Simulation summary

Q: What does r²SCAN give for CsNaTeSe in P3m1 (remark: doubtful: two programs disagree under PBEsol)?
A: The hole mass (harmonic mean over directions) is 1.561 m_e.

Task: estimate the GGA-PBEsol result for MgS₅Sr₄ in No. 139.
Answer: hole mass (harmonic mean over directions) 0.571 m_e, shear modulus (Hill average) 35.18 GPa, Young's modulus (Hill average) 86.98 GPa, elastic constant C11 98.05 GPa and elastic constant C12 44.06 GPa